1. Ho5Mn2O12 (space group C2/m): r2SCAN+U ΔH_f -3.29 eV per atom
2. Gd7AlTaV7O32 (space group Fmm2): hybrid DFT (HSE06) ΔH_f -3.04 eV per atom
3. Na3B4C2N2 (space group Cm): a learned potential, on a structure that the potential relaxed and DFT didn't volume of the MLFF-optimized structure without DFT optimization 15.96 Å³ per atom, MLFF formation energy E_form of the MLFF-optimised structure without DFT re-optimisation -0.438 eV per atom, MLIP energy above competing phases (MLIP-relaxed structure, no DFT relaxation) 149 meV atom⁻¹
4. NdPmF6 (space group P321): DFT (r2SCAN) ΔH_f -4.46 eV per atom
5. Li8Hf7N12 (space group C2/m), (001)-oriented surface: DFT (r2SCAN) surface formation energy 0.50 J m-2
6. CsCu5AuP2 (space group P4/nmm): DFT (r2SCAN) bulk modulus K 50 GPa
7. MoNiPd (space group Pmmn), (010)-oriented surface, spin polarization neglected: DFT (r2SCAN) vacuum work function 5.07 eV
8. LaAgOTe (space group P4/nmm), interstitial H: the study of a defect (r2SCAN+rVV10, against HSE06's band edges) formation energy of the defect with the Fermi level at mid-gap, under growth conditions that favour it 1.82 eV, formation energy of H_i⁺ at the VBM 1.01 eV
9. Ba2Pt3O8 (space group C2/m): DFT (r2SCAN) ΔH_f -1.45 eV per atom
10. Mn2Fe2Rh5Hg3 (space group Pmmm): DFT (r2SCAN) atomic volume 16.1 Å³ per atom
11. WNiB (space group Pnma), (101)-oriented surface, spin polarization neglected: DFT (r2SCAN) vacuum work function 5.00 eV
12. V2SiTe4 (space group P-1): r2SCAN+rVV10 bulk modulus K 36 GPa